Q: What does r2SCAN+D3(BJ)-ATM give for YLuO4 (C2/m) (remark: doubtful)?
A: The electron effective mass m* is 5.37 m_0.

Task: estimate the LDA result for LiAgSe (Pmn21).
Answer: computed energy gap 0.51 eV

Q: What does rev-vdW-DF2 give for KIBr2 (P63/mmc) (remark: without LO-TO splitting)?
A: The highest-frequency Γ mode without LO–TO splitting is 200 cm^-1.

Q: What does HSE12s+SOC give for YRuSi (P-6m2)?
A: The computed energy gap is 0.00 eV.

Q: What does TM give for CdSc3N (Pm-3m)?
A: The volume per atom is 17.7 Å³/atom.

Q: What does PBEsol give for GdLaN2 (R-3m)?
A: The average DOS within approximately ±0.4 eV of the Fermi level is 0.153 states/eV per atom, the spin polarization P close to the Fermi level is 37.73 %, the frequency of the highest optical mode at Γ in the computed cell is 493.5 cm^-1 and the largest atomic spin magnetic moment is 6.910 μ_B.

Task: estimate the PBEsol+DMFT result for Nb6PdAu (Pm-3).
Answer: maximum PM-phase persistent d-shell moment 0.169 μ_B, max. instantaneous d moment 1.756 μ_B and quasiparticle mass renormalization 1.154

Task: estimate the PET-OMat-S (machine-learned potential) result for CsAuS3 (C2/c) (remark: without LO-TO splitting).
Answer: highest-frequency Γ mode without LO–TO splitting 429 cm^-1